- single Cu adatom at an A-type step on Cu(111) with 50% Ta in the edge row, at every other site: r²SCAN+rVV10 (remark: the added element's arrangement is assumed) adsorption energy difference between the foot of the step and the terrace (step minus terrace, negative if the step is favored) -0.946 eV
- a single Ir adatom at a B step (with a triangular microfacet) of Ru(0001): DFT (PBEsol) adsorption energy difference between the foot of the step and the terrace (step minus terrace, negative if the step is favored) -0.870 eV
- single Ir adatom at an A-type step on Ir(111) with 50% Al in the edge row, at every other site: DFT (PBEsol) (remark: the adatom is metastable, as it's lower once it enters or rearranges the surface; the added element's arrangement is assumed) adsorption energy difference between the foot of the step and the terrace (step minus terrace, negative if the step is favored) -1.784 eV